Calculated properties

* In2GaAlS6 in P-6m2: DFT (PBE) lowest optical phonon at the zone centre (negative if imaginary) -127.1 cm⁻¹
* In6P2As3Sb in No. 156: PET-OMAD-S (machine-learned potential) lowest optical phonon at the zone centre (negative if imaginary) 35.43 cm⁻¹
* Ba2SrNb3O9 in No. 123: SevenNet-l3i5 (machine-learned potential) lowest optical phonon at the zone centre (negative if imaginary) 53.90 cm⁻¹
* YAlN2 in No. 166: DFT (PBEsol) lowest optical phonon at the zone centre (negative if imaginary) 167.3 cm⁻¹
* HfZr2N3 in No. 164: MACE-MPA-0 (machine-learned potential) lowest optical phonon at the zone centre (negative if imaginary) 94.48 cm⁻¹
* Hf5VC4 in P-3m1: PET-OMat-S (machine-learned potential) lowest optical phonon at the zone centre (negative if imaginary) -31.62 cm⁻¹
* La4Y2O9 in No. 146: DFT (PBEsol) lowest optical phonon at the zone centre (negative if imaginary) 87.83 cm⁻¹
* Pb2HfZrO6 in No. 123, under 8 GPa pressure: MACE-MPA-0 (machine-learned potential) lowest optical phonon at the zone centre (negative if imaginary) -117.4 cm⁻¹